Computed values

| compound | case | functional | remark | result |
|---|---|---|---|---|
| isolated system of one neutral titanium atom and one neutral thallium atom | lowest potential curve found, separated-atom asymptote set to zero | scalar-relativistic LDA | not checked against measurements; lacks spin-orbit coupling, which matters here | interaction energy (1 Å apart) 176.9 eV; interaction energy (1.1 Å apart) 115.8 eV; interaction energy (1.2 Å apart) 76.92 eV; interaction energy (1.3 Å apart) 51.19 eV; interaction energy (1.4 Å apart) 34.09 eV; interaction energy (1.5 Å apart) 22.62 eV |
| isolated system of one neutral arsenic atom and one neutral rubidium atom | lowest potential curve found, separated-atom asymptote set to zero | scalar-relativistic Hartree-Fock | not checked against measurements | interaction energy (1.3 Å apart) 51.11 eV; interaction energy (1.4 Å apart) 35.41 eV; interaction energy (1.5 Å apart) 24.80 eV; interaction energy (1.6 Å apart) 17.63 eV; interaction energy (1.8 Å apart) 9.452 eV; interaction energy (2 Å apart) 5.535 eV |
| isolated system of one neutral nitrogen atom and one neutral indium atom | lowest potential curve found, separated-atom asymptote set to zero | scalar-relativistic Hartree-Fock | not checked against measurements | interaction energy (0.45 Å apart) 969.7 eV; interaction energy (0.5 Å apart) 718.7 eV; interaction energy (0.6 Å apart) 399.7 eV; interaction energy (0.7 Å apart) 231.5 eV; interaction energy (0.8 Å apart) 140.4 eV; interaction energy (0.9 Å apart) 88.10 eV |
| isolated system of one neutral zinc atom and one neutral cesium atom | lowest potential curve found, separated-atom asymptote set to zero | scalar-relativistic ωB97M-V | not checked against measurements | interaction energy (1.3 Å apart) 53.08 eV; interaction energy (1.4 Å apart) 36.93 eV; interaction energy (1.5 Å apart) 26.06 eV; interaction energy (1.6 Å apart) 18.64 eV; interaction energy (1.8 Å apart) 10.01 eV; interaction energy (2 Å apart) 5.717 eV |
| an isolated pair of neutral N and Ar atoms | lowest electronic state found, relative to the separate atoms | scalar-relativistic LDA | not checked against measurements | interaction energy (0.1 Å apart) 9415.7 eV; interaction energy (0.125 Å apart) 6618.3 eV; interaction energy (0.15 Å apart) 4896.9 eV; interaction energy (0.2 Å apart) 2929.7 eV; interaction energy (0.25 Å apart) 1863.3 eV; interaction energy (0.3 Å apart) 1236.4 eV |
| isolated system of one neutral sulfur atom and one neutral zinc atom | lowest potential curve found, separated-atom asymptote set to zero | scalar-relativistic Hartree-Fock | not checked against measurements | interaction energy (1.1 Å apart) 43.19 eV; interaction energy (1.2 Å apart) 28.47 eV; interaction energy (1.3 Å apart) 18.55 eV; interaction energy (1.4 Å apart) 11.81 eV; interaction energy (1.5 Å apart) 7.263 eV; interaction energy (1.6 Å apart) 4.258 eV |
| an isolated pair of neutral Ne and K atoms | lowest electronic state found, relative to the separate atoms | scalar-relativistic MP2 | not checked against measurements | interaction energy (0.4 Å apart) 913.1 eV; interaction energy (0.45 Å apart) 691.3 eV; interaction energy (0.5 Å apart) 517.2 eV; interaction energy (0.6 Å apart) 288.4 eV; interaction energy (0.7 Å apart) 169.2 eV; interaction energy (0.8 Å apart) 105.7 eV |
| isolated system of one neutral fluorine atom and one neutral ruthenium atom | lowest potential curve found, separated-atom asymptote set to zero | scalar-relativistic Hartree-Fock | not checked against measurements | interaction energy (1.1 Å apart) 30.88 eV; interaction energy (1.2 Å apart) 18.12 eV; interaction energy (1.3 Å apart) 9.949 eV; interaction energy (1.4 Å apart) 4.909 eV; interaction energy (1.5 Å apart) 1.718 eV; interaction energy (1.6 Å apart) -0.621 eV |
| isolated system of one neutral oxygen atom and one neutral manganese atom | lowest potential curve found, separated-atom asymptote set to zero | scalar-relativistic CCSD(T) | not checked against measurements | interaction energy (0.9 Å apart) 36.29 eV; interaction energy (1 Å apart) 20.47 eV; interaction energy (1.1 Å apart) 10.61 eV; interaction energy (1.2 Å apart) 4.551 eV; interaction energy (1.3 Å apart) 0.381 eV; interaction energy (1.4 Å apart) -1.910 eV |
| isolated system of one neutral silicon atom and one neutral gold atom | lowest potential curve found, separated-atom asymptote set to zero | scalar-relativistic Hartree-Fock | not checked against measurements | interaction energy (0.25 Å apart) 10302.4 eV; interaction energy (0.3 Å apart) 6600.0 eV; interaction energy (0.35 Å apart) 4444.7 eV; interaction energy (0.4 Å apart) 3098.0 eV; interaction energy (0.45 Å apart) 2204.1 eV; interaction energy (0.5 Å apart) 1596.1 eV |
| an isolated pair of neutral Sc and W atoms | lowest electronic state found, relative to the separate atoms | scalar-relativistic MP2 | not checked against measurements | interaction energy (0.9 Å apart) 215.7 eV |
| isolated system of one neutral chromium atom and one neutral iridium atom | lowest potential curve found, separated-atom asymptote set to zero | scalar-relativistic Hartree-Fock | not checked against measurements | interaction energy (0.7 Å apart) 706.6 eV; interaction energy (0.8 Å apart) 400.3 eV; interaction energy (0.9 Å apart) 234.7 eV |
| isolated system of one neutral tin atom and one neutral tellurium atom | lowest potential curve found, separated-atom asymptote set to zero | scalar-relativistic ωB97M-V | not checked against measurements | interaction energy (2.4 Å apart) -3.673 eV |
| an isolated pair of neutral Ta and Os atoms | lowest electronic state found, relative to the separate atoms | scalar-relativistic PBE0 | not checked against measurements; lacks spin-orbit coupling, which matters here | interaction energy (1.8 Å apart) -3.029 eV; interaction energy (2 Å apart) -4.913 eV |
| isolated system of one neutral argon atom and one neutral niobium atom | lowest potential curve found, separated-atom asymptote set to zero | scalar-relativistic Hartree-Fock | not checked against measurements | interaction energy (2 Å apart) 3.518 eV; interaction energy (2.2 Å apart) 1.660 eV; interaction energy (2.4 Å apart) 0.816 eV; interaction energy (2.6 Å apart) 0.440 eV; interaction energy (2.8 Å apart) 0.268 eV |
| isolated system of one neutral hafnium atom and one neutral gold atom | lowest potential curve found, separated-atom asymptote set to zero | scalar-relativistic r²SCAN | not checked against measurements | interaction energy (1 Å apart) 297.0 eV |